Simulation summary

Task: estimate the r²SCAN result for an O atom (bonded to 1 In, 1 Ga and 1 Zn at 1.84 to 2.07 Å) in low-density a-InGaZnO$_{4}$ (ρ = 5.24 g/cm³) (quenched sample no. 8, free of defects) (remark: such values missed their lab check; a learned potential made the glass).
Answer: electric quadrupole coupling constant C_Q of the O-17 nucleus 4.70 MHz and EFG asymmetry parameter η 0.81